{"formula": "Re2CoAl3", "sg": "P4/mmm", "xc": "WC", "density of electronic states g(E) within roughly 0.2 eV on either side of the Fermi level [states/eV per atom]": 0.789}
{"formula": "In2 P1 Sb1", "sg": "C2/m", "xc": "LDA", "density of electronic states g(E) within roughly 0.2 eV on either side of the Fermi level [states/eV per atom]": 0.471, "average Fermi velocity [10⁵ m/s]": 8.224, "isotropic shear modulus μ (Hill approximation) [GPa]": 25.55, "Young's modulus (Voigt–Reuss–Hill average) [GPa]": 68.36, "ν_H": 0.338, "longitudinal wave velocity of the polycrystalline aggregate [km/s]": 3.920}
{"formula": "Ba1 Ni1 Pt2", "sg": "R-3m", "xc": "HSE06", "density of electronic states g(E) within roughly 0.2 eV on either side of the Fermi level [states/eV per atom]": 0.409, "average Fermi velocity [10⁵ m/s]": 6.555}
{"formula": "BaSb", "sg": "C2/m", "xc": "HSE06", "density of electronic states g(E) within roughly 0.2 eV on either side of the Fermi level [states/eV per atom]": 0.087}
{"formula": "Ag1 Bi1 In2 Ni1 Sb1", "sg": "C2", "case": "P = 4 GPa", "xc": "LDA", "density of electronic states g(E) within roughly 0.2 eV on either side of the Fermi level [states/eV per atom]": 0.463}
{"formula": "Au1 Ga1 Mg1 Y1", "sg": "F-43m", "case": "under uniaxial strain of -1% in the [110] direction", "xc": "HSE06", "remark": "doubtful", "density of electronic states g(E) within roughly 0.2 eV on either side of the Fermi level [states/eV per atom]": 0.303, "average Fermi velocity [10⁵ m/s]": 8.891}
{"formula": "Au2 Hf1 Ti1", "sg": "P4mm", "case": "P = 2.5 GPa", "xc": "r²SCAN", "density of electronic states g(E) within roughly 0.2 eV on either side of the Fermi level [states/eV per atom]": 0.482, "average Fermi velocity [10⁵ m/s]": 4.649}
{"formula": "Al1 Ga1 Zr1", "sg": "Pmma", "xc": "v2-sregTM", "density of electronic states g(E) within roughly 0.2 eV on either side of the Fermi level [states/eV per atom]": 0.337}
{"formula": "α-Ta2C", "case": "biaxial ε_∥ = +1.6%, (11-20) plane", "xc": "vdW-DF-C09", "density of electronic states g(E) within roughly 0.2 eV on either side of the Fermi level [states/eV per atom]": 0.239, "E(ε) − E(0) [meV atom⁻¹]": 11.80, "⟨σ_∥⟩ (tension positive) [GPa]": 8.430}
{"formula": "Ca1 Ga2 Si2", "sg": "P-3m1", "case": "with the lattice vectors of LaGa2Si2", "xc": "AM05", "density of electronic states g(E) within roughly 0.2 eV on either side of the Fermi level [states/eV per atom]": 0.327}
{"formula": "Al4 Ru1 Ti1", "sg": "Amm2", "xc": "rMS-RPBEl", "density of electronic states g(E) within roughly 0.2 eV on either side of the Fermi level [states/eV per atom]": 0.446}
{"formula": "Cu3 Pd1", "sg": "Cmcm", "case": "with the lattice vectors of PdZn3", "xc": "r²SCAN", "density of electronic states g(E) within roughly 0.2 eV on either side of the Fermi level [states/eV per atom]": 0.335}
{"formula": "C4 Ge3 Si1", "sg": "Pm", "xc": "optB88-vdW", "density of electronic states g(E) within roughly 0.2 eV on either side of the Fermi level [states/eV per atom]": 0.228}
{"formula": "Mo1 Ru2 W1", "sg": "Cmmm", "xc": "OFR2", "density of electronic states g(E) within roughly 0.2 eV on either side of the Fermi level [states/eV per atom]": 1.002, "average Fermi velocity [10⁵ m/s]": 5.075}
{"formula": "Ti2WIn", "sg": "P4/mmm", "xc": "r²SCAN", "density of electronic states g(E) within roughly 0.2 eV on either side of the Fermi level [states/eV per atom]": 0.583, "average Fermi velocity [10⁵ m/s]": 3.645}
{"formula": "Ca1 Pd2 Sn1", "sg": "R-3m", "case": "under uniaxial strain of +4.5% in the [1-100] direction", "xc": "MVS", "density of electronic states g(E) within roughly 0.2 eV on either side of the Fermi level [states/eV per atom]": 0.480, "average Fermi velocity [10⁵ m/s]": 7.302}